Crystal, System, Functional, Remark, Result
inward migration of O at the TaSi2(10-12) surface with Si termination, "most weakly bound atom of a 9.8 atoms/nm² O adlayer (10 per cell), the rest remaining adsorbed, from its most stable subsurface site within 2.15 Å of the surface to its most stable site at a depth of 2.15–4.3 Å", RPBE on rescaled rev-vdW-DF2 geometries, not checked against measurements; the saddle leads to a state with a displaced host atom, overall classical barrier height (ZPE excluded) 3.76 eV
outward diffusion of O at the stepped Rh(211) surface, "the most weakly bound atom of an adsorbed layer of 5.6 O atoms/nm² (4 per cell), with the others left on the surface, from its most stable site up to 2.15 Å deep to that on the surface", r²SCAN+rVV10 on rescaled rev-vdW-DF2 geometries, not checked against measurements; the slab may have a lower magnetic state, overall classical barrier height (ZPE excluded) 0.48 eV
slab of Si(110) whose top-layer atoms are each capped with one H, "etch step (*Si)(*SiH)2Si• + CCl4(g) → (*Si)(*SiH)2SiCl + CCl3(g) (the dangling bond taking Cl from CCl4), simulation box with 1.25 nm² in-plane area", rev-vdW-DF2//r²SCAN+rVV10, r2SCAN+rVV10 missed its lab check on barriers; no saddle was found; semilocal DFT tends to lower or remove radicals' barriers; the barrier from the intact adsorbed state is unknown, "effective barrier (largest energy rise from an earlier to a later state along the pathway, including desorption) 0.30 eV"
β-ZrF4(100), "ligand transfer F* + AlCl(CH3)2 → CH3* + AlFCl(CH3), which hands CH3 to a top Zr atom (originally bonded to 6 F; already with 1 CH3 in place of as many F), 1.54 nm² cell", RPBE//r²SCAN+rVV10, r2SCAN+rVV10 missed its lab check on barriers; a barrierless path may exist; a higher saddle may lie on the way; a lower path may exist; the barrier may be largely the molecule's release from another site; the product has a lower form, "overall activation energy with desorption included, taken as the largest climb from any state to a later one 1.53 eV"
amorphous SiO2 with 4.1 OH per nm², "reaction O-H* + O-SiH2(NHtBu)* → (O)2SiH2* + tBuNH2 (later ligand exchange; following O-H* + SiH2(NHtBu)2 → O-SiH2(NHtBu)* + tBuNH2; the grafted Si is bonded to one O of the surface), 1.45 nm² cell", r²SCAN+rVV10, "this method missed its lab check on barriers; may be largely strain; one patch of a glass that a learned potential made; the path ends above the lowest product, and the step's own rise may be far lower", "overall reaction barrier, maximum energy rise from any state to a subsequent state, including product desorption 0.84 eV"
β-Ga2O3(010) hydroxylated to 5.8 terminal OH and 5.8 bridging OH per nm², "etch step *Ga + *OH + HBr(g) → *Ga-Br + H2O(g) (HBr turning OH into H2O), simulation box with 1.37 nm² in-plane area", r²SCAN+rVV10, not checked against measurements; a barrierless path may exist; a better way to the gas may need less; a higher saddle may lie on the way; the saddle covers only a later part of the step, "effective barrier (largest energy rise from an earlier to a later state along the pathway, including desorption) 1.41 eV"
"α-Al2O3(0001), hydroxylated, 15.3 bridging OH groups/nm²", "reaction O-H* + Ta(NtBu)(NEt2)3 → O-Ta(NtBu)(NEt2)2* + HNEt2 (first ligand exchange), slab model with a 1.37 nm² lateral cell", RPBE//r²SCAN+rVV10, r2SCAN+rVV10 missed its lab check on barriers; includes a rearrangement after desorption, "overall reaction barrier, maximum energy rise from any state to a subsequent state, including product desorption 3.16 eV"
Ru(10-10) with 4.4 F per nm² on its terrace, "etch step *RuF2 + *F → RuF3(g) (the Ru is an adatom, and takes F from the terrace), 0.92 nm² cell", RPBE//r²SCAN+rVV10, not checked against measurements; its electronic state is in doubt; r2SCAN+rVV10's magnetism here may be an artefact; the open-shell product is less sure, "overall activation energy with desorption included, taken as the largest climb from any state to a later one 3.29 eV"
inward diffusion of F at the Nb(110) surface, "1.6 F atoms/nm², from its most stable site on the surface to that up to 2.15 Å deep", RPBE on rescaled rev-vdW-DF2 geometries, not checked against measurements, overall classical barrier height (ZPE excluded) 4.02 eV
inward H diffusion at the FM Ni(100) surface, "1.8 H nm⁻², initial state: lowest-energy site ≤ 2.15 Å deep, final state: lowest-energy site 2.15–4.3 Å deep", rev-vdW-DF2, this method missed its lab check, overall classical barrier height (ZPE excluded) 0.34 eV; ZPE-corrected barrier minus uncorrected barrier 0.05 eV; pre-exponential factor at 300 °C 7.9e+12 s⁻¹
outward diffusion of F at the Ni/Si-terminated NiSi(010) surface, "axes b < a < c, the most weakly bound atom of an adsorbed layer of 5.2 F atoms/nm² (3 per cell), with the others left on the surface, from its most stable site 2.15 to 4.3 Å deep to that up to 2.15 Å deep", rev-vdW-DF2, "not checked against measurements; a whole plane shifted sideways, so it may depend on the slab's size", overall classical barrier height (ZPE excluded) 0.90 eV; ZPE-corrected barrier minus uncorrected barrier -0.02 eV; pre-exponential factor at 300 °C 5.6e+12 s⁻¹
hydroxylated wurtzite ZnO(0001) with 5.6 bridging OH/nm², "reaction OH* + tBuOH → OtBu* + H2O (surface group's replacement), slab model with a 1.08 nm² lateral cell", ωB97M-V//r²SCAN+rVV10, not checked against measurements; no saddle was found; the barrier from the intact adsorbed state is unknown; the polar slab has an unscreened field; the product isn't quite the equation's, "overall reaction barrier, maximum energy rise from any state to a subsequent state, including product desorption 1.29 eV"
β-Si3N4(0001) functionalized with 6.0 NH2 and 6.0 NH per square nanometer, "reaction Ga-N-H* + TiCl4 → Ga-N-TiCl3* + HCl (next cycle's ligand exchange; following N-H* + GaMe3 → N-GaMe2* + CH4 and then N-GaMe2* + NH3 → N-GaMe(NH2)* + CH4 and then N-GaMe(NH2)* + NH3 → N-Ga(NH2)2* + CH4; the grafted Ga is bonded to one N and one NH2 of the surface), simulation box cross-sectional area: 1.50 nm2", r²SCAN+rVV10, "this method missed its lab check on barriers; a higher saddle may lie on the way; the path ends above the lowest product, and the step's own rise may be far lower", effective barrier with desorption included (largest climb from any state to a later one along the reaction path) 1.94 eV
"outward fluorine transport at the MoSi2(112) surface (tetragonal phase, Si termination)", "most weakly bound atom of a 9.7 atoms/nm² F adlayer (8 per cell), the rest remaining adsorbed, from its most stable site at a depth of 2.15–4.3 Å to its most stable subsurface site within 2.15 Å of the surface", RPBE on rescaled rev-vdW-DF2 geometries, "not checked against measurements; a whole plane shifted sideways, so it may depend on the slab's size; a lower route may have been missed", overall classical barrier height (ZPE excluded) 0.53 eV
outward diffusion of O at the Ir(111) surface, "the most weakly bound atom of an adsorbed layer of 15.5 O atoms/nm² (9 per cell), with the others left on the surface, from its most stable site 2.15 to 4.3 Å deep to that up to 2.15 Å deep", r²SCAN+rVV10 on rescaled rev-vdW-DF2 geometries, not checked against measurements; a lower route may have been missed; the saddle leads to a state with a displaced host atom, overall classical barrier height (ZPE excluded) 2.51 eV
N out-diffusion at the W(100) surface, "θ_N = 1.2 nm⁻², IS: lowest subsurface minimum at depth ≤ 2.15 Å, FS: lowest on-surface minimum", BEEF-vdW on rescaled rev-vdW-DF2 geometries, the same calculation in rev-vdW-DF2 missed its lab check, overall classical barrier height (ZPE excluded) 1.96 eV
H out-diffusion at the Pd(111) surface, "15.1 H/nm² adlayer (9 per cell), initial state: weakest-bound atom at its most stable site up to 2.15 Å deep, final state: at its most stable surface site, others adsorbed throughout", r²SCAN+rVV10 on rescaled rev-vdW-DF2 geometries, not checked against measurements, overall classical barrier height (ZPE excluded) 0.10 eV
outward F diffusion at ScSi(010) (Sc-terminated), "cell axes with c < a < b, F density 1.7 nm⁻², from the best site ≤ 2.15 Å beneath the surface to the best surface site", RPBE on rescaled rev-vdW-DF2 geometries, "not checked against measurements; run without spin, though it may be magnetic; metastable, as a structure with a displaced host atom lies lower; a lower minimum on the inner side makes the barrier from there higher; the saddle leads to a state with a displaced host atom", overall classical barrier height (ZPE excluded) 0.12 eV
inward migration of N at the NbSi2(10-12) surface with Si termination, "most weakly bound atom of a 9.8 atoms/nm² N adlayer (10 per cell), the rest remaining adsorbed, from its most stable subsurface site within 2.15 Å of the surface to its most stable site at a depth of 2.15–4.3 Å", RPBE on rescaled rev-vdW-DF2 geometries, "not checked against measurements; the layer reconstructs the surface, and other reconstructions may be lower", overall classical barrier height (ZPE excluded) 1.87 eV
InF3 (01-12), "ligand transfer F* + CCl4 → Cl* + CFCl3, which hands Cl to a top In atom (originally bonded to 6 F), periodic surface cell, 1.17 nm² in area", RPBE//r²SCAN+rVV10, r2SCAN+rVV10 missed its lab check on barriers; includes a rearrangement after desorption; the saddle may be that of another motion, "overall activation energy with desorption included, taken as the largest climb from any state to a later one 1.48 eV"
diffusion of subsurface N toward the Al/Ru-terminated RuAl(110) surface, "1.3 N nm⁻², initial state: lowest-energy site 2.15–4.3 Å deep, final state: lowest-energy site ≤ 2.15 Å deep", rev-vdW-DF2, not checked against measurements, overall classical barrier height (ZPE excluded) 1.36 eV; ZPE-corrected barrier minus uncorrected barrier -0.04 eV; pre-exponential factor at 300 °C 1.1e+13 s⁻¹